Computed values

r2SCAN+rVV10 run on TeSe2 (No. 5) finished: lattice thermal conductivity along a at 300 K by the Boltzmann equation in r2SCAN = 1.11 W/(m K), lattice thermal conductivity along b at 300 K by the Boltzmann equation in r2SCAN = 1.57 W/(m K), lattice thermal conductivity along c at 300 K by the Boltzmann equation in r2SCAN = 3.66 W/(m K), free path beyond which half of the heat is carried at 300 K by the Boltzmann equation in r2SCAN = 16.9 nm, mean lattice thermal conductivity with one isotope of each element at 300 K by the Boltzmann equation in r2SCAN = 2.14 W/(m K), share of the heat-carrying phonons' scattering that is by four-phonon collisions at 300 K by the Boltzmann equation in r2SCAN = 7.9 %
vdW-DF3-opt2 run on Bi3Li4 (No. 47) finished: density = 6.93 g/cm³, energy above competing phases = 18 meV/atom, states at Fermi level = 0.26 per eV per atom
DFT (r2SCAN) run on CrVN2 (P-3m1), (10-10) surface finished: work function = 4.45 eV
DFT (r2SCAN) run on B2 MoTa finished: net magnetic moment = 0.00 μB/atom
HSE06+D3 run on 1T-SnSe2 (P-3m1) finished: calculated least direct gap = 1.84 eV, calculated band gap with spin-orbit coupling = 1.08 eV, density = 6.21 g/cm³, energy above competing phases = -64 meV/atom; vs experiment: smallest direct gap 1.62 eV (CdI2 type, single crystal, 300 K, forbidden direct transitions, optical absorption edge), band gap 1.0 eV (CdI2 type (C6), indirect), density 6.01 g/cm³ (trigonal)
DFT (r2SCAN) run on GaSiPN4 (I212121), (101) surface finished: surface energy = 2.23 J/m2
DFT (r2SCAN) run on Pt2PdZr (No. 63) finished: density = 15.01 g/cm³, energy above competing phases = -2 meV/atom, states at Fermi level = 0.28 per eV per atom
HSE06 with spin-orbit coupling where it matters, at 300 K run on HgZn4Te5 (P21), carriers: both finished: density-of-states mass of the electrons in HSE06 = 0.11 mₑ, density-of-states mass of the holes in HSE06 = 0.42 mₑ